First-principles data

OH-functionalized amorphous SiO$_{2}$ at 4.1 OH/nm², etch step (*O)SiCl3 + HF(g) → *OH + SiCl3F(g) (HF breaking the last Si-O back bond; once the site has reacted with 2 HCl), fourfold-coordinated Si, initially 1.61 Å from O and 2.01/2.03/2.04 Å from its Cl neighbors, 1.61 Å bond dissociates, 1.45 nm² simulation cell by rev-vdW-DF2//r²SCAN+rVV10 (remark: not checked against measurements; a better way to the gas may need less; one patch of a glass that a learned potential made; one site of one small amorphous model; the surface is metastable, as it has a lower form) => E$_{des}$ of the gaseous product 0.27 eV
β-Si$_{3}$N$_{4}$(0001) with F and NH coverages of 6.0 and 6.0 nm⁻², respectively, etch step (*N)SiF3 + CHF3(g) → *N(CHF2) + SiF4(g) (CHF3 breaking the last Si-N back bond; once the site has reacted with 2 HF), simulation cell with a 1.50 nm² cross-section parallel to the surface by RPBE//r²SCAN+rVV10 (remark: not checked against measurements; a better way to the gas may need less) => energy to desorb the gaseous product -0.20 eV
H-terminated Si(001)-(2×1) under +1.5% in-plane strain, reaction H* + H* → H2(g) (recombinative desorption; both atoms leave one Si atom) with both atoms from the first of two neighbouring top atoms that aren't dimerised (SiH-H and SiH-H), cell cross-section 2.44 nm² parallel to the surface by ωB97M-V//r²SCAN+rVV10 with a CCSD(T) cluster correction (remark: not checked against measurements; includes a rearrangement after desorption) => desorption energy of the volatile product -0.17 eV
uncovered monoclinic HfO$_{2}$ (001), etch step *Hf + *OH + HF(g) → *Hf-F + H2O(g) (HF turning OH into H2O; once the site has reacted with 1 HF), simulation cell with a 1.06 nm² cross-section parallel to the surface by RPBE//r²SCAN+rVV10 (remark: not checked against measurements; a better way to the gas may need less; the surface is metastable, as it has a lower form) => energy to desorb the gaseous product 1.05 eV
H-covered Si(001)-2×1, with its top two layers of Ge, reaction H* + H* → H2(g) (recombinative desorption; both atoms leave one Ge atom) with both atoms from the first of two neighbouring top atoms that aren't dimerised (GeH-H and GeH-H), 2.36 nm² cell by HSE06-D3(BJ)//r²SCAN+rVV10 (remark: not checked against measurements; includes a rearrangement after desorption) => desorption energy of the volatile product -0.14 eV
chlorinated α-Al2O3(0001), with 5.1 terminal Cl and 5.1 bridging OH per nm², etch step *AlCl + *OH + HCl(g) → *AlCl-Cl + H2O(g) (HCl turning OH into H2O), 1.37 nm² cell by HSE06-D3(BJ)//r²SCAN+rVV10 (remark: not checked against measurements; includes a rearrangement after desorption; the product is barely a minimum) => energy to desorb the gaseous product -0.21 eV
Mo(110) with a terrace Cl coverage of 3.6 nm⁻², etch step *MoOCl2 + *Cl → MoOCl3(g) (the Mo is an adatom, and takes Cl from the terrace), simulation cell with a 1.12 nm² cross-section parallel to the surface by rev-vdW-DF2//r²SCAN+rVV10 (remark: not checked against measurements; the open-shell product is less sure; the product is barely a minimum) => energy to desorb the gaseous product 4.90 eV